γ-Ni₂O₄Si; B3LYP; magnetic moment: 0.00 μB per atom
CaTe₆ThY₂ in P3̄1m; r²SCAN+rVV10; magnetic moment: 0.00 μB per atom
HfN₂Zn in R32; r²SCAN; magnetic moment: 0.00 μB per atom
BrCuHgTe in Pmma; HSE06+D3; magnetic moment: 0.00 μB per atom
AlGdMgN₄Si in I4̄; HSE06 (remark: the magnetic order is undecided); magnetic moment: 0.00 μB per atom
GeNb₃S₆ in P6₃/mcm; r²SCAN+rVV10; magnetic moment: 0.00 μB per atom
BaN₄ in I4₁/amd; r²SCAN+rVV10; magnetic moment: 0.00 μB per atom
B₂Ca₃N₄ in Pm3̄m; r²SCAN; magnetic moment: 0.00 μB per atom
TiGe3O8 in C2/m; r²SCAN; magnetic moment: 0.00 μB per atom
SrPbS4 in P4/nbm; rev-vdW-DF2; magnetic moment: 0.00 μB per atom
Ag₄O₈STe in Cc; r²SCAN; magnetic moment: 0.00 μB per atom
Al₂LiMg in I4/mmm; r²SCAN; magnetic moment: 0.00 μB per atom
MgP₂Si in Pmc2₁; r²SCAN; magnetic moment: 0.00 μB per atom
Ge₅O₁₄Tl₈ in R3̄c; HSE06; magnetic moment: 0.00 μB per atom
Ag₂₄F₄₈LiSr₇ in Cmm2; r²SCAN; magnetic moment: 0.01 μB per atom
Li2MnN in P6/mmm; r²SCAN; magnetic moment: 0.00 μB per atom